Compound & Space group & Theory & Average volume per atom [Å³ per atom] \\
\hline
MnHfO4 & P2/c & r2SCAN+U & 10.2 \\
YRhAl$_5$ & P4/mmm & DFT-r2SCAN & 18.0 \\
CaAgAlF6 & P-31c & DFT-r2SCAN & 13.9 \\
CrV$_3$S$_6$ & P1 & DFT-r2SCAN & 17.2 \\
Fr$_2$TeCl$_4$ & I4/mmm & r2SCAN+rVV10 & 39.3 \\
NpHf$_2$Se$_6$ & C2/m & r2SCAN+rVV10 & 27.4 \\
NbAuAl & I4mm & DFT-r2SCAN & 16.6 \\
LaMgPd$_4$Al$_2$ & R$\bar{3}$m & DFT-r2SCAN & 17.9 \\